Calculated properties

Compound & System & Method & Remark & Quadrupole coupling C_Q of ¹⁷O [MHz] \\
\hline
low-density a-InGaZnO$_{4}$ model with ρ = 5.53 g·cm⁻³ & O atom (bonded to 2 Ga and 1 Zn; 3.44 Å from the defect) at an O vacancy (charge +2; the missing O was bonded to 1 In, 1 Ga and 1 Zn; nearest metals Ga at 2.0 Å, Zn at 2.1 Å, In at 2.3 Å, Ga at 2.6 Å and Ga at 3.3 Å) & LAK on r2SCAN geometries & such values missed their lab check; a learned potential made the glass; includes a lasting rearrangement of the glass & 4.36 \\